rev-vdW-DF2 predicts that Nb substituting for W in hexagonal Se4TiW in P-6m2 (substituted fraction x = 1/4) has a density of states within about 0.4 eV of the Fermi level of 0.454 states/eV per atom.
GGA-PBEsol gives C substituting for B (site 2 of 3) in orthorhombic B4ThTi in Cmmm (12.5% C doping) a density of states within about 0.4 eV of the Fermi level of 0.269 states/eV per atom.
GGA-PBEsol predicts that Bi substituting for Hf in tetragonal HfN2Ti in P4/mmm (substituted fraction x = 1/8) has a density of states within about 0.4 eV of the Fermi level of 0.369 states/eV per atom.
r²SCAN gives B substituting for C (site 1 of 3) in Si2CGe in Cm (16.7% B) a density of states within about 0.4 eV of the Fermi level of 0.100 states/eV per atom.
WC predicts that monoclinic CN2Nb4Ta2 in C2 has a density of states within about 0.4 eV of the Fermi level of 0.363 states/eV per atom.
BLYP gives Zn substituting for Cd in orthorhombic Ag5CdSn2 in Pmm2 (substituted fraction x = 1/4) a density of states within about 0.4 eV of the Fermi level of 0.270 states/eV per atom.
rSCAN gives Rh2Bi in Fm-3m a density of states within about 0.4 eV of the Fermi level of 0.471 states/eV per atom.
LDA predicts that trigonal Fe5MnSe6 in P-3m1 has a density of states within about 0.4 eV of the Fermi level of 1.065 states/eV per atom, a spin polarisation near the Fermi level of -3.24 % and a largest spin moment on one atom of 2.432 μB.